Simulation summary

1. ZrReSe3Te in P3m1, at 4 GPa: r2SCAN+rVV10 theoretical VBM–CBM gap 0.00 eV
2. TiSi3C4 in P3m1: PET-OMAD-S (machine-learned potential) lowest q = 0 optical phonon frequency ν_opt (minus sign if imaginary) 115.8 1/cm, lattice thermal conductivity at room temperature, averaged over x, y and z 130.8 W/mK, lattice thermal conductivity perpendicular to the c axis at room temperature 166.6 W/mK, κ_L along the c axis at room temperature 59.04 W/mK, mean phonon thermal conductivity κ_ph at room temperature, excluding phonon-isotope scattering 147.1 W/mK
3. BaCdF4 in Cmcm, on the lattice of BaMgF4: GGA-PBEsol (remark: without LO-TO splitting) highest optical phonon frequency at Γ 521 1/cm
4. Ba3NiO4 in R-3c, +2.4% uniaxial strain along [11-20], other dimensions held: r2SCAN meta-GGA average nearest-neighbor distance 2.283 Å, shortest center-to-vertex distance in the Ni coordination polyhedron 1.821 Å, distance from Ni to its farthest first-shell neighbor 1.826 Å